Computed values

At the MACE-MPA-0 (machine-learned potential) level, rhombohedral SnCdO3 [R32, No. 155] (biaxial ε∥ = +1%, (11-20) plane) shows an energy relative to the unstrained cell of 1.516 meV/atom and a mean in-plane stress, positive in tension of 1.804 GPa.
At the PET-OMat-S+D3(BJ) (machine-learned potential) level, trigonal ZnHgS2 [P3m1, No. 156] (under uniaxial strain of +2% in the [11-20] direction) shows an energy relative to the unstrained cell of 1.525 meV/atom and a uniaxial stress, positive in tension of 1.069 GPa.
At the MACE-MPA-0 (machine-learned potential) level, monoclinic SnPdAg2 [Pm, No. 6] (under uniaxial strain of -0.8% in the [100] direction) shows an energy relative to the unstrained cell of 0.208 meV/atom and a uniaxial stress, positive in tension of -0.454 GPa.
At the PBEsol+D3(BJ) level, hexagonal perovskite MgCsCl3 (biaxial ε∥ = +1%, (0001) plane) shows an energy relative to the unstrained cell of 0.536 meV/atom and a mean in-plane stress, positive in tension of 0.481 GPa.
At the MACE-MPA-0 (machine-learned potential) level, TaNbAl6 [P4/mmm] (-0.5% biaxial strain in the (001) plane) shows an energy relative to the unstrained cell of 0.949 meV/atom and a mean in-plane stress, positive in tension of -2.004 GPa.
At the optB86b-vdW level, hexagonal MoWS2Se2 [P-6m2, No. 187] (+3.6% (0001) biaxial strain, out-of-plane dimension fixed) shows an energy relative to the unstrained cell of 36.44 meV/atom and a mean in-plane stress, positive in tension of 7.921 GPa.
At the MEAM (force field) level, orthorhombic Ni5CoFeMn [Pmm2, No. 25] (biaxial ε∥ = +0.5%, (001) plane) shows an energy relative to the unstrained cell of 0.428 meV/atom and a mean in-plane stress, positive in tension of 1.206 GPa.
According to DFT (PBE), monoclinic Al2Ga2InSb5 [Cm, No. 8] (+2.4% (010) biaxial strain, out-of-plane dimension fixed) has an energy relative to the unstrained cell of 11.29 meV/atom and a mean in-plane stress, positive in tension of 2.321 GPa.
According to DFT (PBE), a two-dimensional crystal of MoSSe (isotropic in-plane strain of -1%) has an energy relative to the unstrained cell of 2.945 meV/atom and a mean in-plane stress, positive in tension of -1.573 N/m.
According to PW91, cubic CsO4Cl (biaxial ε∥ = +0.8%, (001) plane) has an energy relative to the unstrained cell of 0.221 meV/atom and a mean in-plane stress, positive in tension of 0.202 GPa.
According to MACE-MPA-0 (machine-learned potential), orthorhombic NbTaAl2O8 [Pnc2, No. 30] (biaxial ε∥ = -0.75%, (100) plane) has an energy relative to the unstrained cell of 1.312 meV/atom and a mean in-plane stress, positive in tension of -2.714 GPa.
According to GFN1-xTB (tight binding), monoclinic AlGa3P3As [Cm, No. 8] (biaxial ε∥ = +0.8%, (001) plane) has an energy relative to the unstrained cell of 0.869 meV/atom and a mean in-plane stress, positive in tension of 0.772 GPa.
At the MACE-MPA-0 (machine-learned potential) level, CoNiGe2 [Pmc21] (-0.5% uniaxial strain along [010]) shows an energy relative to the unstrained cell of 0.093 meV/atom and a uniaxial stress, positive in tension of -0.449 GPa.
At the PET-OMat-S (machine-learned potential) level, a two-dimensional crystal of Ge2SSe (isotropic in-plane strain of +0.5%) (remark: doubtful: it relaxed to a cell whose proportions differ from the given one's by over 8%) shows an energy relative to the unstrained cell of 0.299 meV/atom and a mean in-plane stress, positive in tension of 0.225 N/m.
According to PBE+D3(BJ), monoclinic W2S3Se [Cm, No. 8] (biaxial ε∥ = -1%, (100) plane) has an energy relative to the unstrained cell of 3.426 meV/atom and a mean in-plane stress, positive in tension of -2.917 GPa.
At the PBE+D3(BJ) level, monoclinic AlCuCl2Br2 [Cm, No. 8] (under uniaxial strain of -1% in the [010] direction) shows an energy relative to the unstrained cell of 0.559 meV/atom and a uniaxial stress, positive in tension of -0.713 GPa.